DFT results

HSE06 run on tetragonal C6H5F in P43212 finished: theoretical minimum direct energy gap = 5.39 eV, theoretical band gap with SOC = 5.36 eV
r²SCAN run on monoclinic Sc6As3TeSe2 in C2/m finished: ρλ along the worst axis = 26.8 ×10⁻¹⁶ Ω m²
HSE06 run on monoclinic TlAgTe3 in C2/c finished: theoretical minimum direct energy gap = 1.27 eV, theoretical band gap with SOC = 0.79 eV, theoretical min. direct gap (incl. SOC) = 1.17 eV
r²SCAN run on tetragonal CsCO in I4/mmm finished: cell volume per atom = 21.5 Å3/atom
r²SCAN+rVV10 shifted to the HSE06 gap run on KAtBr4 in I4/mcm finished: energy at which direct absorption first reaches 1 per micrometre = 2.90 eV, theoretical onset–gap separation (E_onset − E_gap) = 0.13 eV, energy at which direct absorption first reaches 10 per micrometre = 3.32 eV, α_dir(589 nm) = 0.00 per μm, ideal solar conversion efficiency of a 0.5 micron thick PV cell without phonon-assisted absorption = 5.2 %
r²SCAN+U run on rhombohedral ZnNi2IrO6 in R3 finished: cell volume per atom = 10.2 Å3/atom
r²SCAN run on monoclinic La4Ga2Ge5 in P2/m finished: bulk modulus K = 72 GPa
r²SCAN+U run on triclinic K5Ti2F12 in P1 finished: minimum titanium–fluorine bond distance d_min = 1.86 Å, minimum potassium–fluorine bond distance d_min = 2.56 Å